DFT results

Sn diffusion along the coincidence interface of Cu(111) with Ta-terminated trigonal Ta2N(0001), matched at 13:9 surface cells, rotated by 13.9°, Ta2N strained by -1.2% and -1.2%; r2SCAN (remark: this method missed its lab check; an idealized interface); energy penalty for substitutional occupancy by Sn relative to its most stable state there 0.00 eV; energy of the Sn_Cu–V_Cu pair relative to the most stable Sn state there 0.18 eV
Sn diffusion along the coincidence-site-lattice interface between Cu(111) and Al-terminated α-Al2O3(0001), matched at 13:4 surface cells, rotated by 13.9°, Al2O3 strained by -4.2% and -4.2%; PBEsol (remark: the same calculation in r2SCAN missed its lab check; an idealized interface; the cell's two interfaces act on each other across the thin layer); energy penalty for substitutional occupancy by Sn relative to its most stable state there 0.25 eV
diffusion of Sn along the fcc Ir Σ5 (210)[001] symmetric tilt GB; PBEsol (remark: the same calculation in r2SCAN missed its lab check); energy penalty for substitutional occupancy by Sn relative to its most stable state there 0.00 eV; energy of the Sn_Ir–V_Ir pair relative to the most stable Sn state there 0.26 eV; relative energy of the Sn interstitial or interstitialcy, referenced to the most stable Sn state there 1.88 eV